First-principles data

At the LAK with a full core hole on r2SCAN geometries level, an O atom (neighbours Zn at 2.03 Å (which has 5 O), In at 2.04 Å (4 O), In at 2.13 Å (5 O); 2.52 Å from the defect) at an O vacancy (charge +2; the missing O was bonded to 3 In; nearest metals In at 2.2 Å, In at 2.3 Å, In at 2.6 Å, Ga at 3.3 Å and Zn at 3.7 Å) in low-density amorphous structure of InGaZnO<sub>4</sub> at 4.75 grams per cubic centimetre (1 eV broadening applied, energy calibrant: measured ZnO peak) (remark: such values missed their lab check; a learned potential made the glass; includes a lasting rearrangement of the glass) shows a peak energy of the O K-edge absorption (5th of 5 peaks) of 543.0 eV.

According to r2SCAN with half a core hole, an O atom (neighbours Ga at 1.80 Å (which has 4 O), Zn at 2.02 Å (5 O), In at 2.05 Å (5 O)) in amorphous indium gallium zinc oxide with an atomic ratio of In:Ga:Zn = 4:2:3 (sample 5, generated by quenching, no defect introduced, smeared by 1 eV, energy axis anchored to the peak position measured for ZnO) (remark: such values missed their lab check; a learned potential made the glass) has a peak energy of the O K-edge absorption (5th of 5 peaks) of 547.2 eV.

At the r2SCAN with half a core hole level, an O atom (neighbours Ga at 1.91 Å (which has 5 O), Ga at 1.93 Å (5 O), Ga at 1.94 Å (5 O)) in amorphous In-Ga oxide (In:Ga = 1:5) (defect-free, quenched sample 8, 1 eV broadening, energy scale calibrated to ZnO's measured peak) (remark: such values missed their lab check; a learned potential made the glass) shows a peak energy of the O K-edge absorption (5th of 5 peaks) of 547.3 eV.